Si at the [1-100](11-21) STGB in hcp Ru (tilt axis [1-100], boundary plane (11-21)), energetically preferred site, 0.84 nm² of boundary area per solute atom | r2SCAN | shortest Si-Ru distance from the solute: 2.46 Å | Bader charge of the Si solute: 0.47 e | Voronoi volume of the Si solute: 13.4 Å³
substitutional Si on Ru sites at the RuAl(110)/TaN(0001) interface (WC-type TaN, Ta-terminated), most energetically favourable site, 1 impurity atom per 1.51 nm², cell matching 6:10, misorientation 24.7°, strain on TaN 1.6%/-0.5% | r2SCAN (remark: an idealized interface, with no sites tried inside the TaN; a lower, rearranged form isn't counted) | shortest Si-Ru distance from the solute: 2.52 Å | shortest Si-Al distance from the solute: 2.53 Å | shortest Si-Ta distance from the solute: 2.58 Å | Voronoi volume of the Si solute: 14.8 Å³